ZnCNi3 (space group #221)
functional: revPBE
remark: doubtful
density of states N(E) averaged over approximately EF ± 0.4 eV: 0.663 states/eV per atom

hP12-WB2 (space group P63/mmc)
functional: DFT (r2SCAN)
density of states N(E) averaged over approximately EF ± 0.4 eV: 0.245 states/eV per atom

TiWCo4Al2 (space group #123), superlattice, 1/1 stacking
functional: PW91
density of states N(E) averaged over approximately EF ± 0.4 eV: 0.673 states/eV per atom
spin polarization P close to the Fermi level: 38.12 %
largest atomic spin magnetic moment: 0.948 Bohr magnetons

TaTiB4 (space group #191), superlattice, 1/1 stacking
functional: DFT-PBEsol
density of states N(E) averaged over approximately EF ± 0.4 eV: 0.229 states/eV per atom